Simulation summary

Q: What does GGA-PBEsol give for Pt12GaPbAl2 (I4/mmm)?
A: The DOS near E_F (about ±0.4 eV) is 0.531 states/eV per atom, the isotropic shear modulus μ (Hill approximation) is 83.11 GPa, the Young's modulus E in the Hill approximation is 223.3 GPa, the maximum phonon frequency at Γ (simulation cell) is 259.4 1/cm, the mixing energy relative to Pt6PbAl and Pt6GaAl in the P4/mmm structure is 11.98 meV atom⁻¹ and the Poisson's ratio (Hill) is 0.344.